Computed values

GeEt4 adsorbed on hydroxylated α-Al2O3(0001), with 15.3 bridging OH per nm², coverage 0.73 per nm², intact
functional: r2SCAN+rVV10
deformation energy of the surface: 0.01 eV
deformation energy of the adsorbate: 0.09 eV
interaction energy of the deformed adsorbate and surface: -0.83 eV
nonlocal dispersion term of the adsorption energy: -0.51 eV

EtNH2 adsorbed on fluorinated monoclinic HfO2(-111), with 18.3 F per nm², not dissociated, surface concentration 0.76E14 cm-2
functional: r2SCAN+rVV10
remark: the surface is metastable, as it has a lower form; a bond of the surface opens
deformation energy of the surface: 0.69 eV
deformation energy of the adsorbate: 0.03 eV
interaction energy of the deformed adsorbate and surface: -2.44 eV
nonlocal dispersion term of the adsorption energy: -0.31 eV

CF₃ on α-quartz SiO₂(0001) with 9.7 geminal silanols per nm², not dissociated, surface concentration 0.70E14 cm-2
functional: r2SCAN+rVV10
deformation energy of the surface: 0.00 eV
deformation energy of the adsorbate: 0.00 eV
interaction energy of the deformed adsorbate and surface: -0.24 eV
nonlocal dispersion term of the adsorption energy: -0.14 eV
zero-point energy change on adsorption: 0.02 eV
highest harmonic wavenumber of the adsorbate: 1239 cm-1

H2S adsorbed on Si(100)-(2×1), with one OH and one H on each dimer, and every OH on the same side of the row, coverage 0.85 per nm², intact
functional: r2SCAN+rVV10
deformation energy of the surface: 0.09 eV
deformation energy of the adsorbate: 0.00 eV
interaction energy of the deformed adsorbate and surface: -0.51 eV
nonlocal dispersion term of the adsorption energy: -0.14 eV
zero-point energy change on adsorption: 0.06 eV
highest harmonic wavenumber of the adsorbate: 2675 cm-1